Simulation summary

Cl<sub>4</sub>CuLi<sub>3</sub> (space group R3m), V<sub>Cl</sub><sup>×</sup> center (site 3 of 4), 32 atoms/cell | DFT (r2SCAN) | mean outward displacement of first-shell atoms from the defect site -0.087 Å | largest displacement of a host atom 0.107 Å
ordered NbWS<sub>2.5</sub>Se<sub>1.5</sub> (space group Cm), V<sub>S</sub><sup>×</sup> center (site 5 of 5), 24 atoms/cell | r²SCAN+rVV10 | mean outward displacement of first-shell atoms from the defect site 0.184 Å | largest displacement of a host atom 0.422 Å
HfTiCo2Cu2Al2 (space group P-4m2), neutral Al-on-Cu antisite, 32-atom cell | DFT (r2SCAN) (remark: doubtful: the result may have an error that comes from the set-up or the analysis) | mean outward displacement of first-shell atoms from the defect site 0.007 Å
Cu2GeTe3 (space group P1), neutral Te-on-Ge antisite (site 3 of 4), 24-atom cell | DFT (r2SCAN) | mean outward displacement of first-shell atoms from the defect site 0.224 Å | largest displacement of a host atom 0.622 Å
Pd6Ga8Al (space group R-3), neutral Ga vacancy (6-fold site), 30-atom cell | DFT (r2SCAN) | mean outward displacement of first-shell atoms from the defect site -0.013 Å | largest displacement of a host atom 0.090 Å
Al<sub>5</sub>GaSb<sub>6</sub> (space group Pmm2), V<sub>Sb</sub><sup>×</sup> center (site 4 of 4), 48 atoms/cell | DFT (r2SCAN) | mean outward displacement of first-shell atoms from the defect site -0.361 Å | largest displacement of a host atom 0.496 Å
C<sub>2</sub>Hf<sub>4</sub>N<sub>3</sub>Nb (space group I4mm), V<sub>Nb</sub><sup>×</sup> center, 50 atoms/cell | DFT (r2SCAN) | mean outward displacement of first-shell atoms from the defect site 0.082 Å | largest displacement of a host atom 0.142 Å
W2Mo2S5Te3 (space group P3m1), neutral Te vacancy (site 2 of 3), 48-atom cell | r²SCAN+rVV10 | mean outward displacement of first-shell atoms from the defect site -0.057 Å | largest displacement of a host atom 0.082 Å
SrRh6SbAs3 (space group P-6m2), neutral Rh vacancy (4-fold site), 33-atom cell | DFT (r2SCAN) | mean outward displacement of first-shell atoms from the defect site -0.029 Å | largest displacement of a host atom 0.125 Å
ordered LaZn<sub>2</sub>Sn<sub>0.5</sub>Ge<sub>1.5</sub> (space group P-4m2), Sn<sub>Ge</sub><sup>×</sup> center (4-fold site), 30 atoms/cell | DFT (r2SCAN) | mean outward displacement of first-shell atoms from the defect site 0.116 Å | largest displacement of a host atom 0.117 Å
ordered In<sub>0.5</sub>Al<sub>0.5</sub>BP<sub>2</sub> (space group Pmm2), V<sub>P</sub><sup>×</sup> center (site 1 of 3), 32 atoms/cell | DFT (r2SCAN) | mean outward displacement of first-shell atoms from the defect site 0.071 Å | largest displacement of a host atom 0.477 Å
Pt<sub>3</sub>Se<sub>8</sub>Ti (space group P-3m1), V<sub>Se</sub><sup>×</sup> center (site 3 of 4), 36 atoms/cell | r²SCAN+D3(BJ) | mean outward displacement of first-shell atoms from the defect site 0.355 Å | largest displacement of a host atom 0.384 Å
Nb<sub>2</sub>Se<sub>8</sub>TaW (space group Pmm2), V<sub>Se</sub><sup>×</sup> center (next to 1 Nb and 2 Ta), 24 atoms/cell | r²SCAN+D3(BJ) | mean outward displacement of first-shell atoms from the defect site 0.189 Å | largest displacement of a host atom 0.433 Å
BiPd<sub>6</sub>Zr (space group P4/mmm), Bi<sub>Zr</sub><sup>×</sup> center, 32 atoms/cell | DFT (r2SCAN) | mean outward displacement of first-shell atoms from the defect site 0.062 Å | largest displacement of a host atom 0.069 Å
Ca<sub>6</sub>HfS<sub>8</sub> (space group Fm-3m), V<sub>S</sub><sup>×</sup> center (6-fold site), 30 atoms/cell | DFT (r2SCAN) | mean outward displacement of first-shell atoms from the defect site -0.011 Å | largest displacement of a host atom 0.013 Å
ordered In<sub>0.4</sub>Al<sub>0.6</sub>P<sub>0.2</sub>As<sub>0.8</sub> (space group P1), P<sub>As</sub><sup>×</sup> center (site 2 of 4), 30 atoms/cell | DFT (PBEsol) | mean outward displacement of first-shell atoms from the defect site -0.063 Å | largest displacement of a host atom 0.071 Å
AuLa<sub>2</sub>Mg<sub>4</sub>Ni (space group Amm2), V<sub>Mg</sub><sup>×</sup> center (next to 1 Au, 5 La, 4 Mg and 2 Ni), 32 atoms/cell | DFT (r2SCAN) | mean outward displacement of first-shell atoms from the defect site -0.009 Å | largest displacement of a host atom 0.171 Å
BCaRu<sub>2</sub>Zn<sub>2</sub> (space group P4/mmm), V<sub>B</sub><sup>×</sup> center, 24 atoms/cell | DFT (r2SCAN) | mean outward displacement of first-shell atoms from the defect site 0.052 Å | largest displacement of a host atom 0.091 Å
Ca2Zn7Al (space group P-4m2), neutral Ca vacancy, 30-atom cell | DFT (r2SCAN) | mean outward displacement of first-shell atoms from the defect site -0.006 Å | largest displacement of a host atom 0.071 Å
Hf<sub>2</sub>N<sub>3</sub>Sr (space group Immm), V<sub>N</sub><sup>×</sup> center (4-fold site), 30 atoms/cell | DFT (r2SCAN) | mean outward displacement of first-shell atoms from the defect site 0.013 Å | largest displacement of a host atom 0.080 Å
Sn5Ge5Si6 (space group P1), neutral Sn vacancy (site 3 of 5), 32-atom cell | DFT (r2SCAN) | mean outward displacement of first-shell atoms from the defect site -0.428 Å | largest displacement of a host atom 0.656 Å
Au<sub>9</sub>Ca<sub>3</sub>Sn<sub>2</sub> (space group C2/m), Au<sub>Sn</sub><sup>×</sup> center, 28 atoms/cell | DFT (r2SCAN) | mean outward displacement of first-shell atoms from the defect site -0.008 Å | largest displacement of a host atom 0.116 Å
Al<sub>8</sub>HfSc<sub>3</sub> (space group Cm), Hf<sub>Sc</sub><sup>×</sup> center (next to 12 Al and 4 Sc), 36 atoms/cell | DFT (r2SCAN) | mean outward displacement of first-shell atoms from the defect site -0.015 Å | largest displacement of a host atom 0.019 Å
Ta4NbVN6 (space group P-6), neutral V-on-Ta antisite (site 3 of 3), 36-atom cell | DFT (r2SCAN) | mean outward displacement of first-shell atoms from the defect site -0.028 Å | largest displacement of a host atom 0.042 Å
C15 HoPt<sub>2</sub>, V<sub>Pt</sub><sup>×</sup> center, 24 atoms/cell | DFT (PBEsol) | mean outward displacement of first-shell atoms from the defect site -0.057 Å | largest displacement of a host atom 0.059 Å
CaCo<sub>5</sub>Zn<sub>7</sub> (space group C2), Zn<sub>Co</sub><sup>×</sup> center (next to 4 Co and 6 Zn), 26 atoms/cell | DFT (r2SCAN) | mean outward displacement of first-shell atoms from the defect site 0.033 Å | largest displacement of a host atom 0.086 Å
Pd12Au3Bi (space group P4/mmm), neutral Au-on-Pd antisite (site 1 of 5), 32-atom cell | DFT (r2SCAN) | mean outward displacement of first-shell atoms from the defect site 0.017 Å | largest displacement of a host atom 0.028 Å
ordered GaAs<sub>0.375</sub>Sb<sub>0.625</sub> (space group Pm), V<sub>Ga</sub><sup>×</sup> center (site 3 of 8), 32 atoms/cell | DFT (r2SCAN) | mean outward displacement of first-shell atoms from the defect site -0.073 Å | largest displacement of a host atom 0.129 Å
Ca2MgZn3 (space group P63/mmc), neutral Zn-on-Ca antisite, 36-atom cell | DFT (r2SCAN) | mean outward displacement of first-shell atoms from the defect site -0.020 Å | largest displacement of a host atom 0.863 Å
Ag7Cu2 (space group C2/m), neutral Ag vacancy (site 4 of 4), 27-atom cell | DFT (r2SCAN) | mean outward displacement of first-shell atoms from the defect site -0.043 Å | largest displacement of a host atom 0.098 Å
As<sub>2</sub>CdHg<sub>4</sub>I<sub>4</sub> (space group P2<sub>1</sub>), Hg<sub>Cd</sub><sup>×</sup> center, 44 atoms/cell | DFT (r2SCAN) | mean outward displacement of first-shell atoms from the defect site 0.021 Å | largest displacement of a host atom 0.040 Å
Zn2SSe (space group Pmc21), neutral Zn vacancy (site 1 of 4), 32-atom cell | DFT (r2SCAN) | mean outward displacement of first-shell atoms from the defect site -0.093 Å | largest displacement of a host atom 0.166 Å